DFT results

Within DFT-r2SCAN, CuInGe2As4 (I-4) is found to have a calculated E_gap of 0.00 eV.

Within r2SCAN+U+rVV10, Ag1 Cr1 F7 (P21/c) is found to have a calculated density of 4.02 g/cm^3 and a signed distance to the hull of all other phases (positive above) of 20 meV atom⁻¹.

Ca4SnO5 (P21/m) was studied in DFT-r2SCAN, where its volume per atom equals 15.7 A^3/atom.

Within r2SCAN+U, CuPdO2 (Fmmm) is found to have a shear elastic modulus of 41 GPa and a Young's modulus (Y) of 113 GPa.